compound; case; method; remark; result
non-crystalline In–Ga–Zn oxide with [In]:[Ga]:[Zn] = 1:2:1; O atom (neighbours Ga at 1.79 Å (which has 4 O), In at 2.10 Å (5 O), In at 2.20 Å (6 O)), defect-free quenched configuration #1, spectral broadening 1 eV, measured ZnO peak used as the energy calibration standard; LAK with a full core hole on r2SCAN geometries; "not checked against measurements; a learned potential made the glass"; "peak cross-section of the O K-edge absorption (1st of 2 peaks) 0.76 Mb; peak cross-section of the O K-edge absorption (2nd of 2 peaks) 0.72 Mb"
the aqueous conversion of [Y(C4H4O6)(H2O)5]⁺ (dodecahedral, singlet, ligand bound by 1 alcohol OH and 2 carboxyl O, protonated at alcohol O and coordinated alcohol O) to [Y(C4H4O6)(H2O)4]⁺ (capped trigonal prismatic, singlet, ligand bound by 1 alcohol OH and 2 carboxyl O, protonated at alcohol O and coordinated alcohol O); "balanced by liquid water; ligand, in any protonation state: L-tartrate"; r2SCAN-D4/SMD//B3LYP-D4 with no outer waters; not checked against measurements; standard Gibbs energy change at 25 °C 11.7 kJ/mol
a free-standing (-101) film of 8 cation layers cut from monoclinic (P21/c) ZrO2; at +1.5% biaxial strain, bare; PBEsol on r2SCAN+rVV10 geometries; not checked against measurements; "surface energy (mean of both faces, relative to the equally strained crystal) 1.26 J/m2; energy relative to the bulk monoclinic (P21/c) phase without strain 384.5 meV per cation; energy of the equally strained crystal that it was cut from relative to the bulk monoclinic (P21/c) phase without strain 25.7 meV per cation; magnitude of the difference between its faces' vacuum levels 0.00 eV"
monoclinic (P21/c) ZrO2 with Sc on 6.25% of the cation sites and compensating vacancies on 1.56% of the O sites; clamped to the polar phase's (001) plane at -1% biaxial strain, in its own lowest orientation, one quasi-random Zr30Sc2O63 cell; DFT (PBEsol); not checked against measurements; "mean static permittivity (at fixed strain) 19.6; static permittivity normal to the film (at fixed strain, with its long axis along the film's normal and its twofold axis in the film's plane) 16.7; mean optical permittivity 5.27; lowest principal static permittivity (at fixed strain) 16.5; middle principal static permittivity (at fixed strain) 20.8; highest principal static permittivity (at fixed strain) 21.5"